{"formula": "V_O + 2 N (replacing 2 O beside the vacancy) near the a-InGaZnO4/a-SiO2 interface (model no. 2)", "case": "2.3 angstroms inside the InGaZnO4 (amorphous) from interface 1", "xc": "HISS", "remark": "one site in one model; a metastable level in HSE06; the defect moves or rebonds away from this site; includes a wider rearrangement of the stack; an unsure charge correction; its depth differs with its charge; the same calculation in HSE06 missed its lab check", "+2/+1 trap level above the valence band edge of amorphous InGaZnO4 [eV]": 1.91}